Calculated properties

Measurements on InSb (F-43m) find a bulk modulus of 47.4 GPa (zincblende). According to PET-OMat-S (machine-learned potential), zinc-blende InSb (F-43m) has a compression modulus of 37 GPa.

At the TPSS level, AgNaO (Pmmm, #47) (1/1 SL) (remark: doubtful: it includes the strain energy of another functional's geometry) shows a ΔHf of -0.67 eV/atom.

According to optB88-vdW, FeNiB2 (Pmc21) has an electronic DOS in a window of about ±0.4 eV centered on the Fermi energy of 0.406 states/eV per atom.

According to WC, ordered LiBr0.5Cl0.5 (R-3m, #166) (1/1 SL) has an atomic volume of 18.1 Å^3/atom.

At the PBE+D3(BJ) level, a sheet of ZrS2 (two layers, parallel, S over Zr) shows an electron affinity χ of 5.45 eV.

At the PET-OMat-S (machine-learned potential) level, ordered Na0.5Li0.5NbO3 (R3, #146) (2/2 SL) shows an atomic volume of 12.0 Å^3/atom.

At the PBE level, AlInB2Sb4 (P-4m2) (1 + 1 superlattice) shows an electronic DOS in a window of about ±0.4 eV centered on the Fermi energy of 0.140 states/eV per atom.

According to PBE, Cs2HgPbF6 (P4/mmm) (1 + 1 superlattice) has an effective mass of electrons of 0.51 m_e.

According to PBE, PdPt3Si2Ge2 (P1, #1) (2/2 SL) (remark: doubtful: it includes the strain energy of another functional's geometry) has a ΔHf of -0.55 eV/atom.

At the MACE-MPA-0 (machine-learned potential) level, ReNb2 (Fmmm, #69) shows a ΔHf of -0.12 eV/atom.

According to PBE, GaAlNP (Pm, #6) (3/3 SL) has an atomic volume of 15.7 Å^3/atom.

At the PW91 level, ordered Zn0.5Cd0.5CO3 (R32, #155) (2/2 SL) shows an effective mass of electrons of 0.75 m_e.

According to PBEsol+D3, a sheet of BiInSeTe2 (two layers, parallel, Te over Se) (remark: doubtful) has an electron affinity χ of 5.14 eV.

According to r2SCAN, Al2LaSbO6 (P4/mmm) (1 + 1 superlattice) (remark: doubtful) has a hole eff. mass (directional harmonic avg.) of 1.139 m_e.

At the HSE06 level, a two-dimensional crystal of MoSeTe (2L, θ = 180°, Te atop Mo) (remark: doubtful) shows an ionization energy of 5.85 eV.

According to PBE, ordered Sn0.5Si0.25Ge0.25C (P3m1, #156) (1/1 SL) has a volumetric mass density of 5.793 g/cm^3, a mean nearest-neighbor separation of 2.005 Å, a unit-cell edge length a of 3.385 Å, a length of lattice vector c of 11.15 Å, a mean separation ⟨d⟩ between silicon and its 4 closest neighbors of 1.996 Å and a mean separation ⟨d⟩ between germanium and its 4 closest neighbors of 2.037 Å.

According to LDA, a sheet of MoTe2 (two layers, turned 180°, Te over Mo) has an ionization energy of 5.01 eV.

At the rSCAN level, PtInNb6 (P-4m2, #115) (2/2 SL) shows an electronic DOS in a window of about ±0.4 eV centered on the Fermi energy of 0.969 states/eV per atom.

According to PBE, FeRuSiP (Pm) (1 + 1 superlattice) has a net magnetization of 0.10 Bohr magnetons per atom.

At the PBE level, a two-dimensional crystal of HfSTe (double layer, interlayer rotation 180°, Te–Te eclipsed across the interface) (remark: doubtful) shows a workfunction of 4.78 eV.

At the LDA level, a sheet of GeBiSbS4 (two layers, parallel, S over S) (remark: doubtful) shows a workfunction of 6.29 eV.

At the PBE level, ordered Ta2Mo0.5W0.5Co (P4/mmm, #123) (1/1 SL) shows an electronic DOS in a window of about ±0.4 eV centered on the Fermi energy of 0.675 states/eV per atom, a spin polarization near the Fermi level of 27.16 % and a highest spin moment of any atom of 1.086 μB.

At the PBE+D3(BJ) level, a two-dimensional crystal of WS2 (double layer, interlayer rotation 180°, S–S eclipsed across the interface) shows an ionization energy of 5.47 eV.

According to HSE06@PBE, BeBrCl (Ima2, #46) (1/1 SL) has a calculated E_gap of 7.01 eV.

At the LDA level, AlGaScInO6 (R3, #146) (1/1 SL) shows an atomic volume of 10.3 Å^3/atom.

At the MACE-MPA-0 (machine-learned potential) level, BaSrZrTiO6 (Pm) (1 + 1 superlattice) shows a highest zone-center phonon frequency of the computed cell of 739.8 cm^-1.

At the MACE-MPA-0 (machine-learned potential) level, PtPdGeSi (Pm, #6) (1/1 SL) shows a compression modulus of 145 GPa.

According to PET-OMAD-S (machine-learned potential), Ir4ZrCa (F-43m, #216) (1/1 SL) has a θD from elastic constants of 318.2 K.

According to PET-OMat-S (machine-learned potential), Bi2Pt2GdLa (P-4m2, #115) (1/1 SL) has an atomic volume of 27.1 Å^3/atom.

According to PET-OMat-S (machine-learned potential), NiCoFe (P3m1, #156) has a ΔHf of 0.02 eV/atom.

At the TPSS level, Zn3Mg3S2Se4 (P-4m2, #115) (1/1 SL) (remark: doubtful: it includes the strain energy of another functional's geometry) shows a ΔHf of -1.03 eV/atom.

At the Stillinger-Weber (force field) level, ZnCd2S2Te (Imm2, #44) shows an atomic volume of 25.9 Å^3/atom.